First-principles data

Within r2SCAN+rVV10//rev-vdW-DF2, the reaction Mo(PhEt)2* → Mo(cyclo[C(CHCH3)CHCHCHCHCH])(PhEt)* + H* on Mo(110) precovered with 9.1 H per nm² (1.75 nm² cell, PhEt: ethylbenzene) (remark: the same calculation in rev-vdW-DF2 missed its lab check on clean surfaces' barriers) is found to have an activation energy from the adsorbed reactant of 0.33 eV.
CHNH2* dissociation into NH2* and CH* on the Al/Ru-terminated RuAl(110) surface was studied in RPBE//rev-vdW-DF2, where its activation energy from the adsorbed reactant equals 0.44 eV.
Within optB88-vdW//rev-vdW-DF2, the reaction HCOOH* → HCOO* + H* on Rh(111) precovered with 1.9 acac per nm² (1.57 nm² cell, acac: acetylacetonate) (remark: the same calculation in rev-vdW-DF2 missed its lab check on clean surfaces' barriers) is found to have an activation energy from the adsorbed reactant of 0.29 eV and a reverse reaction barrier with respect to separately adsorbed products of 0.81 eV.
the reaction CH3N(CH3)CHCH* → CH3N(CH2)CHCH* + H* on Co/Si-terminated CoSi2(110) was studied in optB88-vdW//rev-vdW-DF2 (remark: the same calculation in rev-vdW-DF2 missed its lab check), where its activation energy from the adsorbed reactant equals 1.05 eV.
Within rev-vdW-DF2, the reaction Co(CO)4* → Co(CO)3* + CO* on Al/Co-terminated CoAl(110) precovered with 17.6 Co per nm² (0.91 nm² cell) (remark: this method missed its lab check on clean surfaces' barriers; an adsorbed state may be short-lived; it may split as it lands) is found to have an activation energy from the adsorbed reactant of 0.36 eV.
Within optB88-vdW//rev-vdW-DF2, adsorbed Ru(acac)2(CO)2 → adsorbed Ru(acac)(CO)2 + adsorbed acac on Ru(0001) pre-covered by CO at 5.7 nm⁻² (1.59 nm² cell, acac: acetylacetonate) (remark: the same calculation in rev-vdW-DF2 missed its lab check on clean surfaces' barriers; a lower path may have been missed; DFT didn't follow the whole path) is found to have an activation energy from the adsorbed reactant of 0.91 eV.
the reaction Ir(C2H4)2(acac)* → Ir(C2H4)(acac)* + C2H4* on Ir(111) precovered with 15.5 Zn per nm² (1.61 nm² cell, acac: acetylacetonate) was studied in r2SCAN+rVV10//rev-vdW-DF2 (remark: the same calculation in rev-vdW-DF2 missed its lab check on clean surfaces' barriers), where its activation energy from the adsorbed reactant equals 0.74 eV and its apparent activation energy relative to the gas-phase reactant equals -0.29 eV.
Within r2SCAN+rVV10//rev-vdW-DF2, the cleavage of one H atom from adsorbed SiH3Cl to form SiH2Cl* and H* on the Sc/Si termination of ScSi(010) (axes chosen so that c < a < b) (remark: the same calculation in rev-vdW-DF2 missed its lab check; a lower path, on which other bonds change too, may exist; it probably has a faster way to split; only an estimate, as no saddle converged) is found to have an activation energy from the adsorbed reactant of 0.45 eV and an apparent activation energy relative to the gas-phase reactant of -0.85 eV.
Within r2SCAN+rVV10//rev-vdW-DF2, bond scission in SiI3OCH(CH3)2* giving CH3CH(CH3)O* and SiI3* on C49-TiSi2(021) terminated by Si atoms (lattice constants a < c < b) (remark: the same calculation in rev-vdW-DF2 missed its lab check; only an estimate, as no saddle converged; further bonds break past the saddle) is found to have an activation energy from the adsorbed reactant of 0.26 eV and an apparent activation energy relative to the gas-phase reactant of -0.44 eV.
Within rev-vdW-DF2, CH2CH(CH2)N(a) → CH2CHCH2(a) + N(a) on the Al-terminated (100) face of NiAl (remark: this method missed its lab check) is found to have an activation energy from the adsorbed reactant of 1.10 eV.
Within optB88-vdW//rev-vdW-DF2, the reaction RhCl(CO)2* → Rh(CO)2* + Cl* on Si-terminated MnP-type RhSi(011) (axes b < a < c) precovered with 12.6 H per nm² (1.58 nm² cell) (remark: the same calculation in rev-vdW-DF2 missed its lab check on clean surfaces' barriers; the layer rearranges into a higher form than its reference, and a lower one may exist; it may split as it lands) is found to have an activation energy from the adsorbed reactant of 0.34 eV.
*SiFCH3 decomposition to *CH3 + *SiF over the Si-terminated (021) facet of ZrSi2 (lattice constants c < a < b) was studied in rev-vdW-DF2 (remark: this method missed its lab check), where its activation energy from the adsorbed reactant equals 1.32 eV.
Within rev-vdW-DF2, Ni(CH2CHCH2)2* → Ni(CH2CHCH2)* + CH2CHCH2* on Al-terminated Ni2Al3(10-11) (remark: this method missed its lab check) is found to have an activation energy from the adsorbed reactant of 0.23 eV and an apparent activation energy relative to the gas-phase reactant of -3.10 eV.
the surface reaction SiH2I2(ads) → SiHI2(ads) + H(ads) on Ni/Si-terminated NiSi(111) initially covered with PF3 at 2.6 per nm² (periodic surface cell of 1.16 square nanometres) was studied in RPBE//rev-vdW-DF2 (remark: it may split as it lands; the barrier may be too high, as the path starts above the reactants' lowest state; the layer rearranges into a higher form than its reference, and a lower one may exist; the reactant is unbound in this method, so this means little), where its activation energy from the adsorbed reactant equals 1.10 eV.
the step AlH2(CH3)* → AlH2* + CH3* on the θ phase of CuAl2, (101) facet, Al/Cu-terminated was studied in RPBE//rev-vdW-DF2, where its activation energy from the adsorbed reactant equals 0.73 eV and its apparent activation energy relative to the gas-phase reactant equals -0.42 eV.